First-principles data

β-Si3N4(0001) with 6.0 OH and 6.0 NH per nm², reaction O-H* + Hf(NMe2)4 → O-Hf(NMe2)3* + HNMe2 (Hf(NMe2)4 = tetrakis(dimethylamido)hafnium) at a full inhibitor layer of bis(dimethylamino)dimethylsilane (bound by SiMe2(NMe2)2 + H* → SiC4H12N* + C2H7N; 2.0 per nm²), less one molecule per cell,, 1.50 nm² cell
functional: optB88-vdW//r2SCAN+rVV10
remark: not checked against measurements; the separated products may be too high; the slab has a lower form
overall energy change of reaction from isolated reactants to isolated products: -1.85 eV

surface step RuCl4* + H* → RuCl3* + HCl* on the (0001) face of ruthenium
functional: optB88-vdW//rev-vdW-DF2
remark: this method puts whole depositions too far uphill
reaction energy E_rxn, non-interacting separate adsorbates: 1.88 eV

a-Si2N2O surface with 1.7 NH2 nm⁻², 3.4 OH nm⁻² and 3.4 NH nm⁻², reaction O-H* + SiH4 → O-SiH3* + H2, in-plane cell area 1.18 nm²
functional: rev-vdW-DF2//r2SCAN+rVV10
remark: not checked against measurements; its edge-sharing tetrahedra may be unusually reactive; one patch of a glass that a learned potential made; the slab has a lower form
overall energy change of reaction from isolated reactants to isolated products: -0.95 eV

surface reaction NH3_ads → NH2_ads + H_ads on single-crystal Mo(110)
functional: RPBE//rev-vdW-DF2
remark: not checked against measurements
reaction energy E_rxn, non-interacting separate adsorbates: -0.65 eV

SiHOC(CH3)(CHC(CH3)(O))* → acac* + SiH* on the Si-terminated CoSi2(111) surface, acac: acetylacetonate
functional: rev-vdW-DF2
remark: not checked against measurements
reaction energy E_rxn, non-interacting separate adsorbates: 0.43 eV

AlHCl* → AlCl* + H* on the Al-terminated RuAl(100) surface
functional: r2SCAN+rVV10//rev-vdW-DF2
remark: this method puts whole depositions too far uphill
reaction energy E_rxn, non-interacting separate adsorbates: 0.88 eV

otherwise clean GaN(10-10), with one Al atom in the nearest like top site that isn't bonded to the site, reaction CH3* + H* → CH4(g) (recombinative desorption) at two bonded surface atoms (Ga-CH3 and N-H), 1.32 nm² cell
functional: r2SCAN+rVV10
remark: not checked against measurements
overall reaction energy, products separated: 1.66 eV
ΔE_rxn (adsorbed products, before desorption): 1.40 eV
energy required to desorb the gaseous product: 0.26 eV

clean GaN(11-20) surface, reaction Be (adatom) + Ga (top layer) → Be (top layer) + Ga (adatom) (an adatom's exchange into the top layer), in-plane supercell area 1.14 nm²
functional: RPBE//r2SCAN+rVV10
remark: not checked against measurements
reaction energy ΔE: -2.02 eV

the reaction cyclo[CCCHCHCH]* → CCHCHCHC* on Al/Rh-terminated RhAl(110)
functional: rev-vdW-DF2
remark: not checked against measurements
reaction energy E_rxn, non-interacting separate adsorbates: 0.25 eV

pristine Cu(111), reaction Ru(tmm)(CO)3 → Ru(tmm)(CO)2* + CO* (Ru(tmm)(CO)3 = tricarbonyl(trimethylenemethane)ruthenium) at a full inhibitor layer of acetylacetone (enol) (bound by Hacac → C5H7O2* + ½ H2; 2.7 per nm²), less one molecule per cell,, in-plane cell area 1.48 nm²
functional: rev-vdW-DF2//r2SCAN+rVV10
remark: not checked against measurements; the inhibitors move aside, over an unknown barrier
ΔE_rxn (separated reactants → adsorbed products): -0.89 eV

amorphous HfO2, reaction Hf-O + HBr → Hf-Br + H-O of one molecule with one Hf-O bond, at one 2.12 Å bond picked as typical, with the attacked Hf bonded to 6 O, and the leaving O to 4 Hf at angles of 89°, 102° and 137° to the bond
functional: r2SCAN+rVV10
remark: this method missed its lab check on reaction energies; a learned potential made the glass; other bonds change too; the search is unsure in glasses with a metal; the molecule falls apart with no barrier
net reaction energy E_rxn (reference: molecule in vacuum and empty glass matrix, negative values favorable): 2.53 eV

amorphous SiO2 surface bearing 4.1 OH groups per nm², reaction BuPO3H2 → O2P(OH)Bu* + H* (by O-H scission, opening one of the surface's Si-O bonds; BuPO3H2 = butylphosphonic acid), in-plane cell area 1.45 nm²
functional: ωB97M-V//r2SCAN+rVV10
remark: not checked against measurements; one patch of a glass that a learned potential made; the slab has a lower form
ΔE_rxn (separated reactants → adsorbed products, surface annealed): -1.48 eV

the reaction SiH3OH* → SiH2OH* + H* on W(110)
functional: RPBE//rev-vdW-DF2
remark: not checked against measurements
reaction energy E_rxn, non-interacting separate adsorbates: -0.36 eV

reaction Ir(CH2CHCH2)2* + H* → Ir(CH2CHCH2)* + CH3CHCH2* on the Al/Ir-terminated IrAl(110) surface
functional: RPBE//rev-vdW-DF2
remark: this method puts whole depositions too far uphill; a bond is so stretched that an adsorbate may be little more than its pieces
reaction energy E_rxn, non-interacting separate adsorbates: -0.42 eV

the reaction CH2C* → CH2* + C* on Si-terminated hexagonal MoSi2(10-11)
functional: optB88-vdW//rev-vdW-DF2
remark: not checked against measurements
reaction energy E_rxn, non-interacting separate adsorbates: 0.08 eV

reaction Al(N(CH3)2)I2* → AlI2* + N(CH3)2* on Al-terminated θ-CuAl2(001)
functional: RPBE//rev-vdW-DF2
remark: this method puts whole depositions too far uphill
reaction energy E_rxn, non-interacting separate adsorbates: 0.21 eV

clean TiN(100), reaction RuO4 → RuO2* + O* + O* (in which further bonds part too), in-plane cell area 1.16 nm²
functional: optB88-vdW//r2SCAN+rVV10
remark: not checked against measurements; a structure isn't fully relaxed; other bonds change too
ΔE_rxn (separated reactants → adsorbed products): -6.95 eV

reaction of adsorbed Mo(NH2)Cl3 to form adsorbed Mo(HCl)(NH)Cl2 at the molybdenum/nitrogen-terminated (001) face of beta-phase Mo2N
functional: r2SCAN+rVV10//rev-vdW-DF2
remark: this method puts whole depositions too far uphill; may include the slab's own magnetism
reaction energy E_rxn, non-interacting separate adsorbates: 2.60 eV

surface reaction CH2_ads → CH_ads + H_ads on single-crystal Rh(111)
functional: rev-vdW-DF2
remark: not checked against measurements
reaction energy E_rxn, non-interacting separate adsorbates: -0.59 eV

the reaction W(CO)3* → W(CO)2* + CO* on Si-terminated tetragonal WSi2(112)
functional: RPBE//rev-vdW-DF2
remark: this method puts whole depositions too far uphill
reaction energy E_rxn, non-interacting separate adsorbates: 0.47 eV

decomposition of adsorbed SiIOCH(CH2N(CH3)2)(CH3) to adsorbed dmap and SiI on silicon-terminated NiSi2(111), dmap: 1-dimethylamino-2-propoxide
functional: RPBE//rev-vdW-DF2
remark: not checked against measurements
reaction energy E_rxn, non-interacting separate adsorbates: -0.40 eV

Ni(CO)4* → Ni(CO)3* + CO* on Al/Ni-terminated NiAl(110)
functional: r2SCAN+rVV10//rev-vdW-DF2
remark: this method puts whole depositions too far uphill
reaction energy E_rxn, non-interacting separate adsorbates: -1.77 eV

CH* → C* + H* on the Al-terminated (110) surface of Al3Ti
functional: optB88-vdW//rev-vdW-DF2
remark: not checked against measurements
reaction energy E_rxn, non-interacting separate adsorbates: 0.74 eV

amorphous MoO3 slab with a surface OH density of 4.1 per nm², modeling the native oxide on molybdenum, reaction O-H* + MoO2Cl2 → O-MoO2Cl* + HCl at a full inhibitor layer of (dimethylamino)trimethylsilane (bound by SiMe3(NMe2) + H* → SiC3H9* + C2H7N; 2.7 per nm²), in-plane cell area 1.46 nm²
functional: optB88-vdW//r2SCAN+rVV10
remark: not checked against measurements; a surface atom is drawn up, over an unknown barrier; one patch of a glass that a learned potential made
overall energy change of reaction from isolated reactants to isolated products: 0.08 eV